Calculated properties

With PBE, we obtain for a free-standing 2D crystal of ordered W0.5Mo0.5TeS (remark: doubtful) an E_mix (reference: WMoTe4 and WMoS4 sheets of the same type) of -82.54 meV per atom.
Calculations on a free-standing 2D crystal of ordered W0.5Mo0.5Te1.5S0.5 with PBE yield an E_mix (reference: WMoTe4 and WMoS4 sheets of the same type) of -16.50 meV per atom.
Calculations on a free-standing 2D crystal of ordered W0.5Mo0.5Te0.5S1.5 with rSCAN (remark: doubtful: it includes the strain energy of another functional's geometry) yield an E_mix (reference: WMoTe4 and WMoS4 sheets of the same type) of -39.92 meV per atom.